* CsF3Ni (No. 160), manganese atom occupying a nickel lattice site (site 1 of 2), 1 of 6 replaced: PBEsol+DMFT largest lasting moment of a d shell in the paramagnet 4.893 μB, largest instantaneous moment of a d shell 4.903 μB
* Al4SiSnTe2 (No. 82): SevenNet-0 (machine-learned potential) shear modulus (Hill average) 15.18 GPa, Young's modulus (Hill average) 40.99 GPa, highest zone-centre vibration of the computed cell 369.4 cm⁻¹, energy of mixing from Al2SiTe and Al2SnTe in the I-42d structure -1.075 meV/atom, Poisson's ratio (Hill average) 0.351, longitudinal speed of sound in a polycrystal 4.264 km/s
* Mg2S3Zn (No. 9), indium atom occupying a magnesium lattice site (site 2 of 2), 1 of 12 replaced: WC (remark: doubtful: the moment doesn't fit the electron count, so bands are partly filled on this k-mesh) net spin moment of the cell 0.885 μB, largest spin moment on one atom 0.163 μB
* Ca2RhZn3 (No. 194): DFT (PBEsol) bulk modulus 71 GPa
* Ca3AuSn3Ge2 (P31m), Na substituting for Ca, 1 in 9: HSE06 hybrid DFT density of states within about 0.4 eV of the Fermi level 0.327 states/eV per atom
* Mg3Ru (I4/mmm): PET-OMat-S (machine-learned potential) volume 17.5 Å³/atom
* BaMgPb (No. 129): HSE06 hybrid DFT density of states within about 0.4 eV of the Fermi level 0.127 states/eV per atom
* V3Ru (Cmcm), (001) surface, 10.4 Å film: vdW-DF3-opt1 (remark: doubtful: it includes the strain energy of another functional's geometry) surface energy 3.16 J/m2